compound, space group, method, result
Ba4AgGa5Se12, P-4, r2SCAN+rVV10, number of electrons in occupied 4d states per Ag atom 9.8; centroid of the occupied Ag 4d PDOS (E_VBM = 0) -3.82 eV; number of electrons in occupied 5p states per Ba atom 6.0; centroid of the occupied Ba 5p PDOS (E_VBM = 0) -12.67 eV; number of electrons in occupied 4s states per Ga atom 1.0; centroid of the occupied Ga 4s PDOS (E_VBM = 0) -7.29 eV
Ca2Zn2In, C2/m, r²SCAN, "number of electrons in occupied 3d states per Zn atom 10; zinc 3d band centre (filled states only, Fermi level at zero) -7.34 eV; number of electrons in occupied 5s states per In atom 1.6; indium 5s band centre (filled states only, Fermi level at zero) -5.45 eV; number of electrons in occupied 5p states per In atom 3.4; indium 5p band centre (filled states only, Fermi level at zero) -2.04 eV"
Nb4AuSnB2, P-6m2, r²SCAN, "number of electrons in occupied 5p states per Sn atom 2.6; tin 5p band centre (filled states only, Fermi level at zero) -3.58 eV; number of electrons in occupied 2p states per B atom 2.4; boron 2p band centre (filled states only, Fermi level at zero) -3.04 eV"
C16H18Br2N2NiO2S4, P-1, r2SCAN+rVV10, number of electrons in occupied 2p states per C atom 2.5; centroid of the occupied C 2p PDOS (E_VBM = 0) -6.11 eV; number of electrons in occupied 2p states per O atom 3.9; centroid of the occupied O 2p PDOS (E_VBM = 0) -5.96 eV; number of electrons in occupied 3p states per S atom 4.3; centroid of the occupied S 3p PDOS (E_VBM = 0) -2.89 eV
C8H15B9O2Ru, P2_1, r2SCAN+rVV10, number of electrons in occupied 4d states per Ru atom 6.9; centroid of the occupied Ru 4d PDOS (E_VBM = 0) -2.51 eV; number of electrons in occupied 1s states per H atom 0.8; centroid of the occupied H 1s PDOS (E_VBM = 0) -3.85 eV; number of electrons in occupied 2p states per B atom 2.3; centroid of the occupied B 2p PDOS (E_VBM = 0) -3.25 eV
Co3IrSb12, R-3, r²SCAN, number of electrons in occupied 5p states per Sb atom 3.3; centroid of the occupied Sb 5p PDOS (E_VBM = 0) -3.33 eV
CoFeS4, P2_1/c, r²SCAN, "number of electrons in occupied 3d states per Co atom 7.7; cobalt 3d band centre (filled states only, Fermi level at zero) -2.18 eV; number of electrons in occupied 3d states per Fe atom 6.9; iron 3d band centre (filled states only, Fermi level at zero) -2.09 eV; number of electrons in occupied 3p states per S atom 4.3; sulfur 3p band centre (filled states only, Fermi level at zero) -5.41 eV"
La6N5F, C2/m, r²SCAN, "number of electrons in occupied 5d states per La atom 1.5; lanthanum 5d band centre (filled states only, Fermi level at zero) -2.58 eV; number of electrons in occupied 4f states per La atom 0.2; lanthanum 4f band centre (filled states only, Fermi level at zero) -2.48 eV; number of electrons in occupied 2p states per N atom 4.0; nitrogen 2p band centre (filled states only, Fermi level at zero) -2.71 eV"